Calculated properties

Within RPBE at r2SCAN's lattice, C on O's site next to Sr on Hf's site in HfO2 (Pca21) (charge -2, at a 4-fold site of O, C1 symmetry, local vibrational mode: the only one, an asymmetric Hf-C-Hf stretch) (remark: its lab check passed, but had no case like this) is found to have a harmonic vibrational frequency of 886 cm⁻¹.